Formula, Theory, Remark, Result
zircon GdVO4(100) with an orthorhombic ThS2(001) overlayer, r2SCAN+rVV10, -, interfacial work of separation 0.650 J/m2; minimum atom–atom distance between film and substrate 2.45 Å; interface dipole (ID) 1.04 eV
tetragonal ZnGeP2(110) with a cubic PbTe(110) overlayer, r2SCAN+rVV10, -, interfacial work of separation 0.558 J/m2; minimum atom–atom distance between film and substrate 2.60 Å; interface dipole (ID) -0.778 eV
"P6/mmm HfB2(0001) on Pm-3m ScPd3(111), fit 4", r2SCAN+rVV10, -, interfacial work of separation 4.45 J/m2; minimum atom–atom distance between film and substrate 2.58 Å; work function difference (HfB2 minus ScPd3) 0.327 eV
Cmcm Sr3Sn2O7(001) on I-42d CuGaSe2(103), r2SCAN+rVV10, -, interfacial work of separation 1.44 J/m2; minimum atom–atom distance between film and substrate 1.83 Å; interface dipole (ID) -1.03 eV
tetragonal MgF2(110) with an A15 W(100) overlayer, r2SCAN+rVV10, this method failed a lab check: work of separation, interfacial work of separation 0.715 J/m2
orthorhombic SrHfO3(101) with an orthorhombic LaAsTe(001) overlayer, r2SCAN+rVV10, -, interfacial work of separation 1.42 J/m2; minimum atom–atom distance between film and substrate 2.54 Å; interface dipole (ID) 1.65 eV
I-42m Cu2ZnGeS4(001) on Pca21 HfO2(100), r2SCAN+rVV10, -, interfacial work of separation 0.923 J/m2; minimum atom–atom distance between film and substrate 2.01 Å; interface dipole (ID) -0.0318 eV
tetragonal CuInSe2(110) with a zinc-blende AgI(110) overlayer, r2SCAN+rVV10, -, interfacial work of separation 0.342 J/m2; minimum atom–atom distance between film and substrate 2.59 Å; interface dipole (ID) 0.262 eV